Calculated properties

formula & space group & case & theory & remark & substitution energy E_sub [eV] \\
\hline
chalcopyrite CdSiAs2 & I-42d & Pd substituting for Si, 1 in 8 & r2SCAN & - & 1.6 \\
monoclinic NbVO₅ & C2/m & substitutional Mo on the Nb site (Mo_Nb), 1/6 substitution & HSE06+D3(BJ) & doubtful: it includes the strain energy of another functional's geometry & 3.0 \\
MgCd3Hg3S7 & P1 & Ga substituting for Hg (site 1 of 3), 1 in 6 & SCAN+rVV10 & doubtful: it includes the strain energy of another functional's geometry & -0.7 \\
rhombohedral Ti₅Ta₃C₄ & R3m & substitutional Hf on the Ti site (HfTi) (site 1 of 3), 1/20 substitution & HSE06 & - & 0.3 \\
KLiCu2Br4 & I222 & Zn substituting for Li, 1 in 4 & PBEsol & - & 3.4 \\
trigonal Mg₃Cd₃Se₂Te₄ & P3m1 & substitutional Zn on the Mg site (ZnMg) (site 2 of 3), 1/9 substitution & PBEsol & - & 0.9 \\
alpha-molybdenum ditelluride & - & substitutional La on the Mo site (LaMo), 1/8 substitution & r2SCAN & doubtful: it includes the strain energy of another functional's geometry & 0.1 \\
orthorhombic Ag₂SiS₃ & Cmc2₁ & substitutional Ga on the Si site (GaSi), 1/6 substitution & PET-OMat-S (machine-learned potential) & - & 0.2 \\